NaBa2SbO [P4/mmm] by DFT-PBEsol -> bulk modulus 44 GPa
RbK2P [Fm-3m] by DFT-PBEsol -> bulk modulus 17 GPa
Zr2MoAu [Fm-3m] by hybrid DFT (HSE06) -> bulk modulus 158 GPa
Ca2ScS3 [P-3m1] by DFT-PBEsol -> bulk modulus 75 GPa
ZrTi2CuCd2 [I4/mmm] by MACE-MPA-0 (machine-learned potential) -> bulk modulus 93 GPa
ordered Mg0.75Hg0.25S [Cmmm] by PBEsol+D3(BJ) -> bulk modulus 86 GPa
In5GaNP4As [R3] by MACE-MPA-0+D3(BJ) (machine-learned potential) -> bulk modulus 76 GPa
La5LuBi2O6 [Cm] by MACE-MPA-0 (machine-learned potential) -> bulk modulus 60 GPa
SrMgPO4F [C2/c] by DFT-PBEsol -> bulk modulus 94 GPa
LiSr2NTe [P4/mmm] by DFT-PBEsol -> bulk modulus 50 GPa
AcLuTe3 [Cmcm] by DFT-PBEsol -> bulk modulus 51 GPa
KLi2P [Pmmn] by PET-OMAD-S+D3(BJ) (machine-learned potential) -> bulk modulus 26 GPa
ordered GeS0.25Se0.5Te0.25 [P2/m] by DFT-PBEsol -> bulk modulus 64 GPa
Ga2AsPS6Se2 [P1] by PET-OMAD-S (machine-learned potential) -> bulk modulus 21 GPa
Rh2ZnSi [P4/mmm] by DFT-PBEsol -> bulk modulus 211 GPa
LiNa2BiCl6 [R3] by SevenNet-0+D3(BJ) (machine-learned potential) -> bulk modulus 25 GPa
ScZr3Ge2 [P-4m2] by DFT-PBEsol -> bulk modulus 115 GPa
Sc2SnGeO7 [Cm] by DFT-PBEsol -> bulk modulus 117 GPa
Y2LuAlS6 [R3] by DFT-PBEsol -> bulk modulus 78 GPa
NbTa5C6 [P-3m1] by DFT-PBEsol -> bulk modulus 340 GPa
Zn3SeTeS [Cc] by DFT-PBEsol -> bulk modulus 63 GPa
Pt by DFT-PBEsol -> bulk modulus 290 GPa; vs experiment: bulk modulus 278 GPa (compressibility)
LaCoAl4Ge2 [R-3m] by SevenNet-l3i5 (machine-learned potential) -> bulk modulus 86 GPa
Sr2ThLi2Te5 [C2/m] by SevenNet-l3i5 (machine-learned potential) -> bulk modulus 29 GPa